DFT results

[r2SCAN meta-GGA] amorphous phase of In-Ga-Zn-O with 10:1:1 cation stoichiometry, O atom (bonded to 3 In; 1.61 Å from the defect) at interstitial H (charge -1; as a hydroxyl; nearest metals In at 2.6 Å, In at 2.6 Å, In at 2.8 Å, In at 2.9 Å and In at 3.0 Å) (remark: such values missed their lab check; a learned potential made the glass; it may ionize in a larger cell; metals trap two of the electrons, and in HSE06 such forms are almost never as stable as charge +1; includes a lasting rearrangement of the glass): oxygen-17 quadrupolar coupling C_Q = 2.52 MHz, ηQ = 0.46
[r2SCAN meta-GGA] P at the coincidence boundary between Ru (0001) and WC-prototype TaN (0001) terminated by Ta, interfacial solute density of one atom per 1.01 nm², 16:13 surface cells in coincidence at 13.9°, TaN side strained by 2.2% and 2.2% (remark: not checked against measurements; an idealized interface, with no sites tried inside the TaN): min E_seg vs. substitutional solute in bulk Ru (E_seg < 0: segregation favored) = -1.52 eV
[rev-vdW-DF2//r²SCAN+rVV10] initially bare bixbyite In2O3(111) surface after replacement of 1.7 O/nm² with Cl (2 Cl per O replaced), removal of one surface atom as InCl3(g), in-plane supercell area: 1.78 nm2 (remark: not checked against measurements; an upper bound): lowest removal energy found among the sites, with any ligands supplied by the surface = 5.25 eV
[RPBE ΔSCF on r²SCAN+rVV10 geometries] Ru(0001), with a quarter layer of O in hcp hollows (2×2), O atom (in OS; bonded to S, and to Ru of the surface) of reacted SOCl2 (split into OS (on Ru) and 2 × Cl (on Ru)), coverage 0.99 per nm² (remark: not checked against measurements; other products may be lower): O 1s XPS chemical shift referenced to O bonded to S in the free SOCl2 molecule after addition of the adsorbate-free surface's work function = -4.02 eV
[HSE06 hybrid DFT] amorphous phase of In-Ga-Zn-O with 1:2:1 cation stoichiometry, O vacancy (charge +1; the missing O was bonded to 3 Ga; nearest metals Ga at 1.8 Å, Ga at 1.9 Å, Ga at 2.1 Å, Zn at 2.7 Å and Ga at 3.6 Å) (remark: not checked against measurements; a learned potential made the glass): energy of charge state q minus the mean energy of states q−1 and q+1 (q is never stable when positive) = 1.17 eV
[optB88-vdW//r²SCAN+rVV10] amorphous MoO3 with 4.1 OH per nm² (a model of molybdenum's native oxide), reaction Ru(tmm)(CO)3 → Ru(tmm)(CO)2* + CO (Ru(tmm)(CO)3 = tricarbonyl(trimethylenemethane)ruthenium) at a full inhibitor layer of acetic acid (bound by AcOH + OH* → C2H3O2* + H2O; 4.1 per nm²), less one molecule per cell,, 1.46 nm² cell (remark: not checked against measurements; a structure isn't fully relaxed; one patch of a glass that a learned potential made; the reference layer relaxed to a lower form): final-state energy with products adsorbed, relative to reactants at infinite separation = 0.32 eV
[r2SCAN meta-GGA] theta-Al2O3, silicon substitutional on aluminum complexed with a vacancy on the aluminum sublattice, in the energetically most favorable arrangement on its migration route (remark: a rival form or path lies close; not checked against measurements): ΔV_rel (q = -2, EF = EV) = -2.7 Å3, relaxation volume at charge -2, Fermi level at the bottom of the conduction band = -17.0 Å3
[ωB97M-V//ωB97X-D3(BJ)] gas-phase fragmentation of the rearranged MoO2H⁺ cation to O⁺ and neutral Mo(O)H (remark: not checked against measurements; unsure, as CCSD(T) disagrees): 0 K dissociation energy = 12.27 eV
[PBE0-D3(BJ)] gaseous SbH2(NHtBu): total dipole moment = 0.82 D, HOMO energy, E_HOMO = -6.63 eV, calculated frontier orbital energy gap = 6.03 eV, zero-point vibrational energy = 398.6 kJ mol⁻¹, standard entropy S° at 298 K = 392 J/(mol K), strongest infrared absorption peak, harmonic wavenumber = 1896 cm⁻¹
[r²SCAN+rVV10] perovskite cell of 4 SrTiO3 units with 1 of its titanium atoms replaced by hafnium, sp. gr. P1, zero external stress (remark: not checked against measurements; its symmetry isn't settled): average Sr bond length = 2.739 angstrom, minimum bond length around Sr = 2.564 angstrom, effective number of neighbours coordinating strontium = 10.8, maximum Sr displacement from the ideal position = 0.11 angstrom, average Hf bond length = 2.055 angstrom, minimum bond length around Hf = 2.047 angstrom
[transition-state theory on r²SCAN+rVV10] (110) face of silicon in which every outermost atom carries one hydrogen atom, reaction Si-H* + SnCl4 → Si-Cl* + SnHCl3, cell footprint 1.25 nm², gas pressure set to 10 Pa (remark: this method missed its lab check on sticking probabilities): kB T² d ln k/dT for the reaction from the adsorbed state at 250 °C = 1.34 eV, log10(A / s⁻¹) for the reaction from the adsorbed state at 250 °C = 12.1, log10 k_fwd (k_fwd in s⁻¹, adsorbed reactant) at 250 °C = -0.7, log10 of the rate constant of the reverse reaction in s⁻¹ at 250 °C = -2.1, log10 of the reactive uptake coefficient at 250 °C = -14.4
[LC-ωPBE-D3(BJ)/SMD//B3LYP-D4] cleavage of the Hf–O bond by H2O2 (O–O bond retained) in water for the Hf(OH)3-OHf(OH)3 cluster model of HfO2, explicit solvation by 3 further H2O, 1 mol dm⁻³ etchant, mechanism in which the metal first coordinates the new ligand (remark: this method missed its lab check; the metal has fewer neighbors than in many solids, so may react far more easily than its film; the metal may hold too few waters; ωB97M-V's barriers on metals are below measured ones; forms with a further bridge, which can be much lower, were left out): activation free energy at 25 °C (largest rise from the reactants or any earlier minimum) = 52.5 kJ mol⁻¹, log10 of the Eyring rate constant per bond (s⁻¹) at 25 °C and 1 M etchant = 3.6